We ran DFT-r2SCAN on WAl₂O₆ (#162) and found that its phonon cutoff frequency is 893 cm^-1, its mean phonon frequency is 460 cm^-1, its Debye temperature from the mean phonon frequency is 882 K, its maximum phonon gap is 8 cm^-1, its zero-point energy is 85.5 meV/atom and its specific heat capacity at constant volume c_V (T = 298 K) is 0.450 J/(g K).
When inverse spinel TiMg₂O₄ (#74) is calculated with DFT-r2SCAN, the minimum titanium–oxygen bond distance d_min is 1.92 Å and the minimum magnesium–oxygen bond distance d_min is 1.96 Å.